First-principles data

r2SCAN+U gives Mn2FeWO6 (space group P1, no. 1) a Mn-site μ_spin magnitude (incl. SOC) of 4.13 μB and a Fe-site μ_spin magnitude (incl. SOC) of 3.38 μB.
r2SCAN gives AgNi2S4 (space group Fd-3m, no. 227) an imaginary part of the interband dielectric function at 3 eV of 9.6 and an imaginary part of the interband dielectric function at 5 eV of 3.3.
r2SCAN predicts that NaNdTiO4 (space group P4/nmm, no. 129) has an E(VB) − E(VB−1) of 0.00 eV.
r2SCAN predicts that PbCrOsO6 (space group P312, no. 149) has a magnetic moment per atom of 0.00 μ_B/atom.
r2SCAN predicts that LaAg2F6 (space group C2/m, no. 12) has a DOS at EF of 0.39 per eV per atom.
r2SCAN+rVV10 gives CsCeSnSe3 (space group P21/m, no. 11) a Ce-site μ_spin magnitude (incl. SOC) of 0.99 μB and a net spin magnetic moment including spin–orbit interaction of 0.99 μB per formula unit.
r2SCAN+rVV10 gives the 119Sn Mössbauer spectrum of RbCrSnCl6 (space group P312, no. 149) an isomeric shift of Sn referred to CaSnO3 or SnO2 of 4.36 mm/s, a nuclear quadrupole splitting of Sn of -0.31 mm/s, a principal EFG component Vzz at the Sn site of 3.79 ×10²¹ V/m² and an EFG asymmetry parameter η at the Sn site of 0.02.
r2SCAN predicts that Pt9AgGa2 (space group P4/mmm, no. 123) has a N(EF) with SOC of 0.90 per eV per atom.
r2SCAN gives Sc3RhGaAl2Si2 (space group Amm2, no. 38) a minimum gallium–silicon bond distance d_min of 2.54 Å, a minimum aluminum–silicon bond distance d_min of 2.55 Å, a minimum rhodium–aluminum bond distance d_min of 2.55 Å and a minimum scandium–rhodium bond distance d_min of 2.74 Å.
r2SCAN predicts that Bi6NpO12 (space group R-3, no. 148) has a magnetization of 0.038 T.
r2SCAN predicts that NaAgCu2Se2 (space group P-3m1, no. 164) has an imaginary part of the interband dielectric function at 0.5 eV of 3.2, an imaginary part of the interband dielectric function at 0.75 eV of 2.5, an imaginary part of the interband dielectric function at 1 eV of 2.2, an imaginary part of the interband dielectric function at 1.25 eV of 2.3, an imaginary part of the interband dielectric function at 1.5 eV of 3.2 and an imaginary part of the interband dielectric function at 2 eV of 2.6.
r2SCAN predicts that Ca8Mg2Pd (space group C2/m, no. 12) has a mean Ca Bader volume of 21.1 Å³, a mean Mg Bader volume of 73.2 Å³ and a mean Pd Bader volume of 64.2 Å³.
r2SCAN + SOC gives C2H9AsN4O4S (space group P-1) a spin-orbit-induced spin splitting in the valence band of 0.00 meV, a valence-band spin-splitting constant of 0.00 eV Å, a spin splitting of the conduction band of 0.00 meV and a spin-splitting coefficient αCB of 0.00 eV Å.
r2SCAN gives Ag4SbTe (space group P4/mmm, no. 123) an optical dielectric constant (real part, 633 nm) of 3.7 and an imaginary part of the dielectric function at 633 nm of 12.
r2SCAN predicts that Y6GaAs2Se3 (space group C2/m, no. 12) has a minimum yttrium–gallium bond distance d_min of 2.84 Å, a minimum yttrium–arsenic bond distance d_min of 2.85 Å and a minimum yttrium–selenium bond distance d_min of 2.94 Å.
r2SCAN+rVV10 predicts that La4PdPtI2 (space group P2/m) has a La 5d electron count per atom (filled states) of 2.1, a La 5d-band center vs. EF (occupied states) of -2.45 eV, a La 4f electron count per atom (filled states) of 0.2, a La 4f-band center vs. EF (occupied states) of -2.57 eV, a Pd 4d electron count per atom (filled states) of 9.1 and a Pd 4d-band center vs. EF (occupied states) of -3.96 eV.
r2SCAN predicts that Ba2DyAg5S6 (space group C2/m, no. 12) has an electron density-of-states effective mass of 0.62 m_0, an effective density of states in the conduction band at 300 K of 1.2e+19 cm⁻³, a CB1–CB2 separation of 0.66 eV, a hole effective mass of 1.1 m_0, a DOS effective mass m*_DOS (holes) of 1.1 m_0 and a Nv at 300 K of 3e+19 cm⁻³.
r2SCAN gives RhPd3Pt3 (space group R-3) a DOS at EF of 1.17 per eV per atom.
r2SCAN gives Fe3Pd12Zn (space group P4/mmm) an average Bader charge of Fe of 0.85 e, an average Bader charge of Pd of -0.26 e and an average Bader charge of Zn of 0.55 e.
r2SCAN+rVV10 gives Cs2BaNp2S7 (space group I4/mmm, no. 139) a principal EFG component Vzz at the Cs site of 0.95 ×10²¹ V/m², an EFG asymmetry parameter η at the Cs site of 0.25, a Cs quadrupolar coupling magnitude of 0.079 MHz, a highest pure quadrupole resonance frequency of cesium of 0.017 MHz, a principal EFG component Vzz at the Ba site of -1.71 ×10²¹ V/m² and an EFG asymmetry parameter η at the Ba site of 0.22.
r2SCAN gives Ca2Ir4GeP3 (space group P-4m2, no. 115) a DOS at EF of 0.29 per eV per atom.
r2SCAN gives Ni5CuSb2 (space group I4/mmm) an absorption cross section per particle volume (C_abs/V) for a small sphere immersed in water, 400 to 700 nm of 20 μm²/μm³ and an absorption cross section per particle volume (C_abs/V) for a small sphere immersed in water, 700 to 1350 nm of 4.7 μm²/μm³.
r2SCAN+rVV10 predicts that Pd2VTe6 (space group C2/m, no. 12) has a V quadrupolar coupling magnitude of 7.09 MHz and a highest pure quadrupole resonance frequency of vanadium of 1.49 MHz.
r2SCAN+rVV10 gives UIClF (space group R3m) an enthalpy of formation of -2.53 eV atom⁻¹.
r2SCAN predicts that Ba2Pd2Ge (space group Fdd2, no. 43) (remark: metallic, and in good metals electrons carry most of the heat) has a bulk modulus divided by modulus of rigidity of 2.70, a longitudinal sound velocity of 3.19 km s⁻¹, a transverse wave speed cT of 1.59 km s⁻¹, an average speed of sound of 1.78 km s⁻¹, a Debye temperature θD of 178 K and a minimum lattice thermal conductivity κ_min of 0.40 W/mK.
r2SCAN predicts that K3LiPu2O6 (space group C2/m, no. 12) has an electron density-of-states effective mass of 16 m_0, an effective density of states in the conduction band at 300 K of 1.5e+21 cm⁻³, an energy of the next same-spin conduction band above the lowest conduction band of 0.06 eV, a hole effective mass of 38 m_0, a DOS effective mass m*_DOS (holes) of 33 m_0 and a Nv at 300 K of 4.7e+21 cm⁻³.
r2SCAN gives VIrSi (space group F-43m) an E(VB) − E(VB−1) of 0.00 eV.
r2SCAN predicts that Sc2SnO2 (space group I4/mmm) has an avg. Im ε_inter for λ from 800 to 2500 nm of 1.0.
r2SCAN+U gives Ba2CeNpO6 (space group Fm-3m, no. 225) an opposite-spin valence band edge below the VBM of 1.74 eV and a fully spin-polarised energy range at the bottom of the conduction band of 0.00 eV.
r2SCAN predicts that ZrTi2Rh (space group Immm, no. 71) has an energy width ΔE of the hyperbolic window of 0.00 eV and an avg. Im ε_inter for λ from 800 to 2500 nm of 46.
r2SCAN+rVV10 predicts that AlIrCl6 (space group C2, no. 5) has a minimum aluminum–chlorine bond distance d_min of 2.33 Å and a minimum iridium–chlorine bond distance d_min of 2.35 Å.
r2SCAN gives LaMg9Zn3 (space group C2/m, no. 12) an energy width ΔE of the hyperbolic window of 0.00 eV and an avg. Im ε_inter for λ from 800 to 2500 nm of 62.